Crystal	Symmetry	Case	Method	Remark	Result
reaction AlH(acac)* → Al(acac)* + H* on Al-terminated θ-CuAl2(001)	-	acac: acetylacetonate	rev-vdW-DF2	-	d_TS(Al-H), breaking bond 2.85 Å; ν_imag of the transition state (magnitude, slab frozen) 526 1/cm; Bader charge on the adsorbate in the transition state (net) -2.18 e; ΔZPE‡ (forward) -0.06 eV
planar-constrained hexagonal h-GaN with 8.33% of the cations replaced by Mg and 8.33% by Hf	-	stress-free, one quasi-random Ga40Mg4Hf4N48 cell	r²SCAN+rVV10	-	volume per cation site 22.73 Å3; c/a lattice parameter ratio 1.382
gas-phase reaction SbH2(NiPr2) → SbH2 + NiPr2	-	-	r²SCAN-D4//PBE0-D3(BJ)	not checked against measurements	bond dissociation enthalpy, ΔH_298 169.2 kJ/mol
the reaction Ru(tmm)(CO)3* → Ru(CH2C(CH)CH2)(CO)3* + H* on Ru(0001) precovered with 10.1 O per nm²	-	1.59 nm² cell, tmm: trimethylenemethane	RPBE//rev-vdW-DF2	-	transition-state level on the energy profile, with the gas-phase reactant as zero 2.27 eV; change in transition-state energy from the clean surface, with both energies relative to the gas 2.75 eV
fluorinated α-Al2O3(0001), with 15.3 F per nm²	-	ligand transfer F* + CCl4 → Cl* + CFCl3, which hands Cl to a top Al atom (originally bonded to 3 O and 3 F), 1.37 nm² cell	HSE06-D3(BJ)//r²SCAN+rVV10	r2SCAN+rVV10 missed its lab check on barriers; a lower path may exist; a surface atom is also pulled from its site	E_a from the adsorbed state 2.99 eV; transition-state energy relative to the separated reactants 2.61 eV
interstitial O inside the layer in free-standing monolayer 2H-MoS2	-	-	rev-vdW-DF2	the same atoms are lower as another defect; not checked against measurements	defect formation energy in the neutral charge state, with the chemical potential set by O2 gas 0.94 eV
uncovered Pt(111) compared with a SiOCH surrogate, methylated amorphous SiO2 carrying 2.8 Si-bound CH3 and 1.4 OH per nm²	-	initial uptake of tricarbonyl(2,3-dimethylbutadiene)ruthenium with no inhibitor, precursor at 10 Pa	transition-state theory on r²SCAN+rVV10 (no better than guessing on published processes)	this method missed its lab check on sticking probabilities; first steps on ideal surfaces, not a film's selectivity; one patch of a glass that a learned potential made; the limits are for a further step that takes 1 s or no time; the slab may have a lower form; this approach missed its lab check on selectivity; uptake on Pt(111) may be too high; uptake on SiOCH may be too low	lower bound on the orders of magnitude by which uptake is faster on Pt(111) than on SiOCH at 250 °C 12.0; lower bound on the orders of magnitude by which uptake is faster on Pt(111) than on SiOCH at 350 °C 11.1; upper limit of the common logarithm of the uptake rate on Pt(111) divided by that on SiOCH, 250 °C 13.6; upper limit of the common logarithm of the uptake rate on Pt(111) divided by that on SiOCH, 350 °C 13.7
isolated Ne⁰–In⁰ atom pair	-	lowest electronic state found, classical scattering by the repulsive part of the potential, by centre-of-mass energy	scalar-relativistic PBE0	not checked against measurements	transport cross-section σ_tr at E = 100 eV 3.45 Å²; transport cross-section σ_tr at E = 300 eV 2.03 Å²; transport cross-section σ_tr at E = 1000 eV 0.992 Å²; transport cross-section σ_tr at E = 3000 eV 0.466 Å²
m-HfO2	-	tungsten at an interstitial site (W_i), charge -3, spin 1/2, about C1 symmetry, nucleus: O with 3 Hf at 2.05 to 2.09 Å, 3.0 Å from the atom with the most spin	HSE06 hybrid DFT	this charge is never the stable one	PAW-sphere p spin population of the atom 0.038 electrons
the reactant complex of the gas-phase protolysis NbF5 + CH3OH → Nb(CH3O)F4 + HF	-	singlet	ωB97M-V//ωB97X-D3(BJ)	not checked against measurements	ΔH_298 with respect to the isolated reactants -95.1 kJ/mol
InGaZnO4 in a low-density amorphous state at 4.75 g/cm³	-	Ga atom (neighbours O at 1.79, 1.85 and 1.93 Å; nearest metal Zn at 2.92 Å; 1.85 Å from the defect) with the most spin in its sphere at an O vacancy (charge +1; the missing O was bonded to 1 In and 2 Ga; nearest metals Ga at 1.9 Å, In at 2.2 Å, Ga at 2.6 Å, Zn at 3.2 Å and Zn at 3.3 Å)	r2SCAN meta-GGA	not checked against measurements; a learned potential made the glass; this method's Ga and In couplings were 30 to 70% too small in two measured radicals; the isotropic part lacks core polarization; this form is never the stable one in HSE06	isotropic average Tr(A)/3 of the ⁶⁹Ga hyperfine tensor 1141 MHz; principal hyperfine parameter A_ii(⁶⁹Ga), smallest by absolute value 1090 MHz; intermediate-magnitude principal value of the ⁶⁹Ga hyperfine tensor 1095 MHz; ⁶⁹Ga hyperfine coupling A_zz (largest-magnitude principal value) 1239 MHz
the reaction Ru(C2H5)F4* + H* → RuF4* + C2H6* on Al-terminated RuAl(100)	-	-	optB88-vdW//rev-vdW-DF2	this method puts whole depositions too far uphill	ΔE of reaction with adsorbates at infinite separation -0.20 eV
the gas-phase reaction Hf(CH3O)(MeCp)2(CH3) → Hf(cyclo[C(CH2)CHCHCHCH])(MeCp)(CH3) + CH3OH	-	-	RPBE//PBE0-D3(BJ)	the same calculation in ωB97M-V missed its lab check on main-group barriers	enthalpy barrier at 298 K for one step 194.1 kJ/mol
amorphous SiO2 surface bearing 4.1 OH groups per nm²	-	MoO2Cl2 adsorbed on a full inhibitor layer of pyridine (bound by pyridine → pyridine*; 2.1 per nm²), less one molecule per cell,, 1.45 nm² cell	r²SCAN+rVV10	not checked against measurements; one patch of a glass that a learned potential made; the slab has a lower form	molecular adsorption energy (negative if bound) -1.10 eV
N2 on clean NiAl(110)	-	coverage 1.08 per nm², intact	r²SCAN+rVV10	-	adsorption-induced deformation energy of the surface 0.28 eV; E_def(adsorbate) 0.02 eV; adsorbate-surface interaction energy E_int at the adsorbed geometry -0.51 eV; nonlocal dispersion contribution to the adsorption energy -0.12 eV; adsorption ΔZPE 0.06 eV; highest harmonic vibrational frequency of the adsorbate 2242 1/cm
Si–Cl bond cleavage in SiH3-Cl by F⁻ in aqueous solution	-	3 further explicit waters, etchant at 1 mol/L, associative path	DLPNO-CCSD(T)/CBS//B3LYP-D4 plus ωB97M-V/SMD solvation	this method missed its lab check	Gibbs free energy of the reactant complex relative to the separated reactants at 25 °C 31.4 kJ/mol; G_rel of the intermediate (adduct, 25 °C, separated reactants as reference) -26.8 kJ/mol; Gibbs energy ΔG of the post-reactive complex relative to the reactants at infinite separation (25 °C) -32.5 kJ/mol
amorphous In-Ga-Zn-O (In:Ga:Zn = 1:3:2)	-	O atom (bonded to 2 In and 2 Zn; 2.86 Å from the defect) at an O vacancy holding one H (charge -1; as H on metal; the missing O was bonded to 1 In, 1 Ga and 1 Zn; nearest metals Zn at 1.8 Å, In at 2.3 Å, Ga at 2.8 Å, Zn at 3.2 Å and Ga at 3.5 Å)	HSE06 on r²SCAN geometries	such values missed their lab check; a learned potential made the glass; metals trap two of the electrons, and in HSE06 such forms are almost never as stable as charge +1; includes a lasting rearrangement of the glass	¹⁷O quadrupole coupling constant (C_Q) 3.40 MHz
fluorine-terminated bixbyite-type In2O3(111) with a F surface density of 3.4 nm⁻²	-	reaction In* + 3 F* + 2 Zn(C2H5)2(g) → In vacancy + InF(C2H5)2(g) + 2 ZnF(C2H5)(g) at a top In atom (originally bonded to 3 O and 3 F), 1.78 nm² cell	r²SCAN+rVV10	this method missed its lab check on which materials etch	energy of the overall reaction per atom removed 5.46 eV
gas-phase reaction RuCpEt(CO)2 + NH3 → RuEt(NH2)(CO)2 + CpH	-	-	r²SCAN-D4//ωB97M-V	not checked against measurements; the saddle lies below the separated products; the barrier from the reactants' complex may be much higher	one-step enthalpic barrier at 298 K, measured from the isolated reactants 134.9 kJ/mol
AlTi	P4/mmm, tetragonal	anti-site disordering, long-range order parameter 0.90, where 1 is ordered and 0 random, atoms at rest, averaged over directions	LDA + Kubo-Greenwood on PBEsol geometries	not checked against measurements	ρ_res 78.7 micro-ohm cm
gaseous TeH(CF3)	-	name: hydrido(trifluoromethyl)tellurium	ωB97M-V without VV10//ωB97X-D3(BJ)	-	electric dipole moment 1.81 D
oxygen vacancy near the a-HfO2/a-InGaZn4O7 interface	-	0.8 Å into the amorphous HfO2 from interface 2, total charge +2, reaction: H in the O vacancy + H on a nearby anion → the vacancy + H2	HSE06 hybrid DFT	one path at one site in one model; the reactants have a lower arrangement; the products have a lower arrangement; not checked against measurements	ΔE = E_final − E_initial 0.14 eV
reaction Ir(Me-amd)* + H* → Ir* + HMe-amd* on Ir(111)	-	HMe-amd: N,N'-dimethylacetamidine, Me-amd: N,N'-dimethylacetamidinate	RPBE//rev-vdW-DF2	this method puts whole depositions too far uphill	ΔE of reaction with adsorbates at infinite separation 1.26 eV
W	Im-3m, cubic	phosphorus at an interstitial site (P_i), under 1 bar each of PH3 and H2, if no compound forms	RPBE on rescaled r²SCAN geometries	not checked against measurements	base-10 logarithm of the solid solubility of phosphorus at 100 °C in atoms per matrix atom -74.2; base-10 logarithm of the solid solubility of phosphorus at 400 °C in atoms per matrix atom -40.8; base-10 logarithm of the solid solubility of phosphorus at 800 °C in atoms per matrix atom -25.2
gas-phase dissociation GaH2(OSiMe3)⁺ → GaH(OSiMe3) + H⁺	-	-	ωB97M-V//ωB97X-D3(BJ)	not checked against measurements	dissociation energy at 0 K 7.86 eV
otherwise hydrogen-saturated 2×1 silicon (001) surface	-	band of the antisymmetric deformation of SiH3 bonded to Ge (2 modes per cell) at the reacting site after the step SiH3Cl(g) → SiH3* + Cl* (at the two atoms of one dimer (bare Ge and bare Ge)), 2.4 nm² cell	rev-vdW-DF2	the product may have lower forms	harmonic vibrational frequency (intensity-weighted average) 906 1/cm
pristine Cu(111)	-	reaction Hf(NEtMe)4 → C12H31HfN4* + H* (by C-H scission; Hf(NEtMe)4 = tetrakis(ethylmethylamido)hafnium) at a full inhibitor layer of pyridine (bound by pyridine → C5H4N* + ½ H2; 4.7 per nm²), 1.48 nm² cell	r²SCAN+rVV10	not checked against measurements; the inhibitors move aside, over an unknown barrier	energy of the adsorbed products relative to the separated reactants 1.56 eV
polar orthorhombic (Pca21) Hf0.75Zr0.25O2 with La on 6.25% of the cation sites and compensating vacancies on 1.56% of the O sites	-	stress-free, one quasi-random Hf23Zr7La2O63 cell	HSE06 hybrid DFT	not checked against measurements	lattice parameter a 5.284 Å; b-axis lattice parameter 5.067 Å; unit-cell parameter c 5.112 Å
amorphous In-Ga-Zn oxide (In:Ga:Zn = 5:1:6)	-	In atom (bonded to 6 O; 2.66 Å from the defect) at an O vacancy holding one H (charge -1; as H on metal; the missing O was bonded to 2 In and 2 Zn; nearest metals Zn at 1.8 Å, In at 2.0 Å, Zn at 2.3 Å, In at 2.7 Å and In at 3.7 Å)	r2SCAN meta-GGA	not checked against measurements; a learned potential made the glass; it may ionize in a larger cell; metals trap two of the electrons, and in HSE06 such forms are almost never as stable as charge +1; without the cell's charged background, about 0.2 eV higher per unit of positive charge; with the core hole its sign may differ	initial-state chemical shift of the In 1s binding energy from its mean in the defect-free film 0.03 eV; In 1s binding energy shift without final-state effects, relative to the same atom in the absence of the defect -0.01 eV
reaction Me-amd* + HI* → HMe-amd* + I* on Rh(111)	-	HMe-amd: N,N'-dimethylacetamidine, Me-amd: N,N'-dimethylacetamidinate	optB88-vdW//rev-vdW-DF2	the same calculation in rev-vdW-DF2 missed its lab check	E_act vs. separately adsorbed reactants 0.23 eV
GaAs (F-43m) with C on 3.12% of the As sites (6.9×10²⁰ cm⁻³)	-	periodic array of neutral dopants, at the undoped r2SCAN lattice	r2SCAN meta-GGA	not checked against measurements	computed lattice-strain contribution to the doping-induced band gap change 0.148 eV
CCHCHCHCHCC* → CCCHCHCHCC* + H* on Mo(110)	-	-	r²SCAN+rVV10//rev-vdW-DF2	the same calculation in rev-vdW-DF2 missed its lab check	transition-state energy relative to the adsorbed reactant 0.97 eV